Simulation summary

| Crystal | Space group | Case | Functional | Result |
|---|---|---|---|---|
| Bi3Pd3O11 | Pn-3 | (100) surface | RPBE | adsorption energy of Cl by RPBE 0.28 eV |
| Ga2 Mg3 Pt6 Sb1 | I4/mmm | (001) facet | RPBE | adsorption energy of Cl by RPBE 0.00 eV |
| Co2 O4 Pd1 | P-3m1 | (0001) facet | RPBE | adsorption energy of Cl by RPBE 1.55 eV |
| Cu29Be3Ge4 | Cm | (001) surface | RPBE | adsorption energy of Cl by RPBE -1.11 eV; adsorption energy of OH by RPBE -1.51 eV; adsorption energy of Cl less that of OH by RPBE 0.40 eV |